bare TiN(100) surface, reaction WF6 → WF5* + F* at a full inhibitor layer of butanethiol (bound by BuSH → C4H9S* + ½ H2; 5.6 per nm²), 1.78 nm² supercell by rev-vdW-DF2//r2SCAN+rVV10 (remark: not checked against measurements; other bonds change too; the inhibitors move aside, over an unknown barrier; the reference layer relaxed to a lower form) → reaction energy (from the separated reactants to the adsorbed products) 0.39 eV
the gas-phase reaction SiH3(iBu) → SiH2 + isobutane by r2SCAN-D4//PBE0-D3(BJ) → reaction enthalpy at 298 K 236.9 kJ/mol